α-cristobalite SiO2(101) with 4.9 Q3 silanols (single Si-OH) per nm², reaction O-H* + BCl3 → O-BCl2* + HCl (first ligand exchange), 1.63 nm² supercell; transition-state theory on HSE06-D3(BJ)//r²SCAN+rVV10 (remark: r2SCAN+rVV10 missed its lab check on barriers; a lower path may exist; other bonds change too); log10 of the reaction rate per free site in s⁻¹ from the gas at 1 Torr and 100 °C 4.2; log10 of the reaction rate per free site in s⁻¹ from the gas at 1 Torr and 200 °C 3.4; log10 of the reaction rate per free site in s⁻¹ from the gas at 1 Torr and 300 °C 2.8; log10 of the reaction rate per free site in s⁻¹ from the gas at 1 Torr and 400 °C 2.5
bixbyite In2O3, substitutional fluorine on the oxygen site adjacent to substitutional carbon on the oxygen site (F_O–C_O), charge -1, atom: In with 1 C at 2.12 Å, 4 O at 2.12 to 2.32 Å and 1 F at 2.66 Å, 2.1 Å from the defect; HSE06 ΔSCF on r²SCAN geometries (remark: such values missed their lab check, which had only other elements); ΔEB(In 3d) relative to the same site in the perfect lattice -0.93 eV; In 3d XPS chemical shift vs. the mean of all indium sites in the defect-free crystal -0.91 eV
reduced-density amorphous InGaZnO4 (ρ = 5.24 g cm⁻³), In atom (bonded to 6 O at 2.06 to 2.40 Å), quenched structure 3, no defects; HSE06 on r²SCAN geometries (remark: such values missed their lab check, which had only other elements; a learned potential made the glass); indium-115 quadrupolar coupling C_Q -135 MHz
Mg in place of Ga paired with O in place of N at the 180° domain wall on (10-10) in wurtzite GaN, the zigzag inversion boundary IDB*, charge 0, defect at (0.333, 0.667, 0) and (-0.333, 0.333, 0) of the non-polar parent's cell, one defect per 99 Å² of wall, wall moving held flat; PBEsol on r²SCAN+rVV10 geometries (remark: not checked against measurements); ΔE_barrier for the DW to pass the defect, overall, easier direction 3.590 eV; overall energy barrier for the domain wall to pass the defect, harder direction 3.603 eV; total barrier to moving the same area of domain wall with no defect present 3.305 eV
Hf(CH3NCH2)(N(CH3)2) adsorbed on Hf/N-terminated HfN(100); rev-vdW-DF2 (remark: the program warned about an electronic state); max. C-N bond length (adsorbate) 1.47 angstrom
Cu on the Al site at the coincidence interface between Al3Sc(111) and O-terminated α-quartz SiO2(0001), areal solute density 1/0.87 nm⁻², commensurate 3:4 surface cells, θ = 30°, ε(SiO2) = 1.7%, 1.7%; DFT-r2SCAN (remark: this method missed its lab check; an idealized interface, with no sites tried inside the SiO2; the partner has distorted; a lower structure may exist; the conductor would break within itself first; the fracture surfaces are metastable; the bare oxygen-rich face may have a lower form); Δ(2γ_int) per solute atom in the Rice-Wang model, solute on the Al3Sc fracture surface (negative = embrittling) 0.96 eV; ΔW_sep/A, solute on the Al3Sc fracture surface 0.18 J/m²
Zr(NEtMe)4 adsorbed on bare α-Al2O3(0001), intact molecule, surface coverage 0.73 nm^-2; r²SCAN+rVV10; Q_Bader(adsorbate), net -0.14 e; vacuum level shift upon adsorption -0.73 eV
amorphous indium gallium zinc oxide with an atomic ratio of In:Ga:Zn = 1:1:4, O atom (bonded to 1 Ga and 2 Zn; 2.07 Å from the defect) at interstitial H (charge +1; as a hydroxyl; nearest metals Zn at 2.5 Å, Zn at 2.5 Å, In at 2.6 Å, Zn at 2.7 Å and In at 2.7 Å); DFT-r2SCAN (remark: not checked against measurements; a learned potential made the glass; includes a lasting rearrangement of the glass; without the cell's charged background, about 0.2 eV higher per unit of positive charge; with the core hole its sign may differ); initial-state O 1s core-level shift (CLS) from the mean O binding energy in the defect-free film -0.13 eV; defect-induced initial-state shift in the O 1s binding energy of the same atom -0.01 eV